According to r2SCAN, Y2MnScS6 [P21/c] has a largest sphere-integrated spin magnetisation of 3.64 μB and an E(best non-AM order) − E(best AM order) of -6.4 meV per magnetic atom.

At the r2SCAN+U level, CdCoGe2O6 [C2/c] shows a largest sphere-integrated spin magnetisation of 2.63 μB.